[LAK] Heusler AlPd2Zr, r2SCAN structure (remark: the lattice has imaginary phonons at 295 K in one or more functionals): areal ballistic conductance for transport normal to the (001) plane = 0.583 ×10¹⁵ S/m², areal ballistic conductance for transport normal to the (110) plane = 0.646 ×10¹⁵ S/m², areal ballistic conductance for transport normal to the (111) plane = 0.689 ×10¹⁵ S/m²
[optB88-vdW on rev-vdW-DF2 geometries] bare Ta(110), ordered monolayer of the carboxylic acid C13H26O2 (R-COOH → RCOO* + ½ H2, R = dodecyl), 4.35 molecules per nm², 1 per cell (remark: not checked against measurements; a carboxylate has bent over, and binds through its carbon too): average reaction energy per adsorbate (uncoated surface and gas as reference, negative = favourable) = -4.57 eV
[ωB97X-D3(BJ)] gaseous GeHCl⁺, doublet, cation of: chlorogermylene: distance between the germanium and hydrogen atoms = 1.571 Å, distance between the germanium and chlorine atoms = 2.049 Å, chlorine–germanium–hydrogen angle = 116 °
[ωB97M-V//ωB97X-D3(BJ)] gas-phase dissociation AlCl2(OEt) → AlCl2 + OEt (remark: not checked against measurements; a structure keeps a stray imaginary mode): 0 K bond dissociation energy = 4.83 eV
[r²SCAN+rVV10] Mo_4/θ-TaN(0001) with 1 ML NH occupying the next N sites, lowest form found, unreacted with the surface (remark: this method missed its lab check; rests on an intact structure that is metastable against reacting with the surface; the program warned about an electronic state; the slab's magnetism may be an artefact; an idealized termination): island binding energy per atom with respect to well-separated adatoms (> 0 if bound) = 0.66 eV, E_(N−1) + E1 − EN (adsorbed clusters and isolated adatom) = 1.04 eV, formation energy per metal atom (reference: bulk metal) = 2.57 eV, energy released per atom on forming the adsorbed cluster from free gas-phase atoms (positive if exothermic) = 3.42 eV, energy to split into supported clusters of 2 and 2 atoms = 2.26 eV
[optB88-vdW//rev-vdW-DF2] cyclo[C(CH3)CH2CH2CH2CHCH] surface species on molybdenum (110) (remark: the same calculation in rev-vdW-DF2 missed its lab check): reaction energy of formation from gaseous CH4 and gaseous H2 = 4.41 eV
[LAK on r²SCAN geometries] amorphous indium gallium zinc oxide with an atomic ratio of In:Ga:Zn = 1:1:2, O atom (neighbours Zn at 1.88 Å (which has 4 O), Zn at 2.02 Å (3 O), Zn at 2.05 Å (4 O), In at 2.24 Å (5 O); 2.55 Å from the defect) at interstitial H (charge 0; as H on metal; nearest metals Zn at 1.6 Å, Zn at 2.1 Å, Zn at 2.8 Å, Zn at 3.2 Å and In at 3.3 Å) (remark: a learned potential made the glass; the structure isn't a minimum in HSE06; this form is never the stable one in HSE06): ¹⁷O Fermi contact term = -50.0 MHz, smallest-magnitude principal value of the ¹⁷O hyperfine tensor = -26.8 MHz, principal ¹⁷O hyperfine coupling constant of intermediate magnitude = -27.3 MHz, principal value of A(¹⁷O) with the largest magnitude = -96.0 MHz
[HSE06 on r²SCAN geometries] amorphous In-Ga-Zn oxide (In:Ga:Zn = 1:2:1), O atom (bonded to 2 Ga and 2 Zn; 3.75 Å from the defect) at interstitial H (charge +1; as a hydroxyl; nearest metals Ga at 2.4 Å, Ga at 2.4 Å, Ga at 2.7 Å, Ga at 2.8 Å and Ga at 3.2 Å) (remark: such values missed their lab check; a learned potential made the glass; includes a lasting rearrangement of the glass): nuclear quadrupole coupling constant C_Q of ¹⁷O = 4.16 MHz
[optB88-vdW//rev-vdW-DF2] HCN* → CH* + N* on the Si-terminated NbSi2(10-12) surface (remark: not checked against measurements; the surface itself rearranges): energy change of the surface reaction, each species adsorbed on its own = -0.79 eV
[hybrid DFT (HSE06)] rock-salt magnesium monoxide, sodium–vacancy defect pair (Na_{Mg}–v_{Mg}), in its lowest form at each charge (remark: not checked against measurements): relaxation volume ΔV_rel of the +1 charge state, Fermi energy at the valence band edge = 8.3 Å3, relaxation volume of the defect with charge +1, electron chemical potential at the CBM = 18.7 Å3
[hybrid DFT (HSE06)] alpha-quartz silicon(IV) oxide, interstitial iridium (Ir_{i}), in its lowest form at each charge (remark: the supercell may bias an open shell's anisotropy; not checked against measurements): (+2/+1) charge transition level above the VBM at -1.5% hydrostatic volume change = 2.566 eV, (+2/+1) charge transition level above the VBM at +1.5% hydrostatic volume change = 2.487 eV, ε(+2/+1) − E_VBM at -2% biaxial (001) strain = 2.596 eV, ε(+2/+1) − E_VBM at +2% biaxial (001) strain = 2.436 eV, defect level E(+2/+1) − Ev in the most stable orientation, uniaxially stressed along [100] to -1% strain = 2.544 eV, defect level E(+2/+1) − Ev in the most stable orientation, uniaxially stressed along [100] to +1% strain = 2.521 eV
[DFT-LDA] SrTiO3 perovskite, (110) film at +0.5% biaxial strain, space group Cc (remark: not checked against measurements; its symmetry isn't settled): strain energy relative to the unstrained cell = 3.0 meV per formula unit, avg. in-plane stress (tensile +, compressive −) = 1.5 GPa
[DFT (r2SCAN)] amorphous indium gallium zinc oxide with an atomic ratio of In:Ga:Zn = 1:3:6, O atom (bonded to 1 In and 2 Zn at 1.95 to 2.03 Å), defect-free, quenched sample 4 (remark: such values missed their lab check; a learned potential made the glass): nuclear quadrupole coupling constant C_Q of ¹⁷O = 6.03 MHz, electric-field-gradient (EFG) asymmetry η = 0.28
[CCSD(T)//ωB97X-D3(BJ)] dissociative attachment process e + PtO2 → O⁻ + PtO in the gas phase (remark: not checked against measurements; some of this molecule's thresholds have a large triples correction): thermochemical onset at 0 K = 3.80 eV
[PBEsol on r²SCAN+rVV10 geometries] 180° polarization domain wall on (21-30) in wurtzite-structure Ga0.815Sc0.185N, an IDB* with a kink every 2½ cells, whose step moves those kinks, one random arrangement of 216 sites (remark: not checked against measurements): EDW = 269 mJ/m²
[LAK with a full core hole on r²SCAN geometries] low-density non-crystalline InGaZnO4 (mass density 5.24 g/cm³), O atom (neighbours Ga at 1.83 Å (which has 4 O), Ga at 1.83 Å (4 O), In at 2.20 Å (6 O)), defect-free, quenched sample 3, 1 eV broadening, energy scale calibrated to ZnO's measured peak (remark: such values missed their lab check; a learned potential made the glass): O K-edge onset energy (σ = 0.25 Mb) = 532.47 eV, O K-edge XAS centroid (528–548 eV) = 538.49 eV, O K-edge XAS peak position (only peak) = 534.4 eV
[r²SCAN+rVV10] SiH4 adsorbed on chlorinated rutile TiO2(110), with 2.6 terminal Cl and 2.6 bridging Cl per nm², coverage 0.87 per nm², reacted: split into SiH2Cl (with Cl from the surface, on O) and H2 (unbound), 2 Si-H bonds opened and 1 H-H bond formed (remark: not checked against measurements; depends on the slab's thickness; other products may be lower): adsorption energy of the reacted state relative to the gas-phase molecule (negative if exothermic) = -1.62 eV
[DFT (PBEsol)] 3C-SiC [F-43m], Zr on Si's site, neutral (remark: from a small supercell, whose images affect the defect strongly): zirconium–carbon distance for the 4 closest carbon neighbors = 2.10 Å, Zr–C stretching force constant for the 4 nearest C neighbors = 13.9 eV/Å²
[optB88-vdW//rev-vdW-DF2] CH3Cl on Ni/Si-terminated NiSi(111) (remark: the same calculation in rev-vdW-DF2 missed its lab check on binding energies): harmonic free energy of adsorption at 10 Pa and 200 °C = 0.63 eV, harmonic free energy of adsorption at 10 Pa and 300 °C = 0.83 eV, harmonic free energy of adsorption at 10 Pa and 400 °C = 1.03 eV
[r²SCAN on HSE06 geometries] bixbyite diindium trioxide, copper at the indium position (Cu_{In}), charge 0, spin 1, on the In site with 6 O at a mean 2.18 Å, about S6 symmetry, nucleus: Cu with 6 O at 2.05 to 2.06 Å, part of the defect and with the most spin (remark: not checked against measurements): copper-63 quadrupolar coupling constant = 1.61 MHz
[r²SCAN with spin–orbit coupling] Heusler ScCu2Ga [Fm-3m], r2SCAN structure: average carrier speed at the Fermi level = 6.88 ×10⁵ m/s
[LAK on r²SCAN geometries] amorphous indium gallium zinc oxide with an atomic ratio of In:Ga:Zn = 1:3:2, O atom (bonded to 1 In and 2 Ga; 3.84 Å from the defect) at an O vacancy (charge 0; the missing O was bonded to 1 In, 1 Ga and 1 Zn; nearest metals Zn at 1.7 Å, In at 2.0 Å, Ga at 2.6 Å, Zn at 3.2 Å and Ga at 3.6 Å) (remark: such values missed their lab check; a learned potential made the glass): nuclear quadrupole coupling constant C_Q of ¹⁷O = 2.01 MHz
[r²SCAN-D4//ωB97X-D3(BJ)] electron ionization of gaseous GaH3(PH3) with neutral loss of GaH3 to leave PH3⁺ and 2 free electrons (remark: not checked against measurements): thermochemical onset at 0 K = 10.24 eV
[transition-state theory on rev-vdW-DF2//r²SCAN+rVV10] clean (0001) surface of ruthenium, methoxo(methyl)bis(methylcyclopentadienyl)hafnium adsorbed on a full inhibitor layer of butylphosphonic acid (bound by BuPO3H2 → PC4H10O3* + ½ H2; 5.7 per nm²), less one molecule per cell,, 1.57 nm² cell, gas at 10 Pa (remark: not checked against measurements; the reference layer relaxed to a lower form; with estimated vibrations): log10 of the fractional coverage of physisorbed or chemisorbed intact molecules in equilibrium with the gas at 250 °C, not counting reactions = -8.8
[DFT (r2SCAN)] monoclinic ZrO2 (P21/c) alloyed with Te at 12.5% of the metal sites, stress-free, one quasi-random Zr28Te4O64 cell: direction-averaged clamped-strain static permittivity = 24.5, smallest principal component of the clamped static dielectric tensor = 19.6, middle principal static relative permittivity at fixed strain = 24.9, maximum principal value of the clamped static dielectric tensor (constant strain) = 29.0
[r²SCAN-D4//ωB97X-D3(BJ)] gas-phase dissociative ionization e⁻ + SnH3(OiPr) → SnH3⁺ + OiPr + 2 e⁻ (remark: not checked against measurements): thermochemical onset at 0 K = 10.85 eV
[DFT (r2SCAN)] BaTiO3 (barium metatitanate) [No. 99], tetragonal perovskite structure, in tension along [110], other stresses relaxed (remark: this method missed its lab check; in r2SCAN the structure is unstable, or nearly so, even before it's strained; another distortion may set in much earlier; earlier instabilities weren't tested): ideal tensile strength (ITS, first local maximum in true stress) = 51.5 GPa
[RPBE] L12 NbRu3 (remark: not checked against measurements): dimensionless electron–phonon coupling λel-ph = 0.788, electron–phonon transport coupling parameter = 0.757, ωln (log-averaged phonon frequency) = 16.6 meV
[ωB97X-D3(BJ)] gaseous GaMe2(PH3), name: dimethyl(phosphine)gallium: E_ZPE = 2.671 eV
[r²SCAN ΔSCF on HSE06 geometries] SiO2/strained-Si0.75Ge0.25(110) (in-plane lattice constant of Si), O atom (bonded to 1 H at 0.99 Å and 2 Si at 1.74 to 1.88 Å; bonded to the added H; 1.1 Å into the amorphous SiO2 from the interface) at interstitial H (charge +1; 1.3 Å into the amorphous SiO2 from the interface) in a stack (remark: atoms' shifts narrowly missed their lab check; one small model of the interface): ΔEB(O 1s) referenced to the average line position inside the a-SiO2 layer without the defect = 2.00 eV
[transition-state theory on ωB97M-V//r²SCAN+rVV10] amorphous Si3N4 with 4.3 NH2 and 4.3 NH per 100 Å² of surface, reaction N-H* + MoO2(acac)2 → N-MoO2(acac)* + Hacac (MoO2(acac)2 = bis(acetylacetonato)dioxomolybdenum), 2.33 nm² cell, gas at 10 Pa (remark: r2SCAN+rVV10 missed its lab check on sticking probabilities; a lower path may exist; its edge-sharing tetrahedra may be unusually reactive; one patch of a glass that a learned potential made; the slab has a lower form): log10 of the rate constant of the reverse reaction in s⁻¹ at 250 °C = 9.5
[DFT (r2SCAN)] extra Al atom in amorphous SiO2 with one OH group per six Si, charge +2, Fermi level at mid-gap, mean over cells' lowest sites (remark: not checked against measurements; the glass is a bond-switching model): E_sol (ref. bulk Al) = 1.98 eV, insertion energy relative to an isolated Al atom = -1.61 eV